Simulation summary

hydroxylated wurtzite ZnO(0001) (5.6 bridging OH/nm²), surface Zn atom (bonded to 3 O, and to N of the adsorbate; 1.2 Å below the adsorbate-free surface's top heavy atom; one of 2 alike) beside intact adsorbed SiMe2(NMe2)2, 0.92 nm⁻² coverage by PBEsol ΔSCF on r²SCAN+rVV10 geometries (remark: its lab check passed, but had no case like this; the slab has an unscreened polarization field; the slab's own field lowers the top's lines by roughly 0.2 eV against the substrate's; a bond of the surface opens) -> binding energy offset of the zinc 2p3/2 photoemission peak from the substrate's own peak 0.14 eV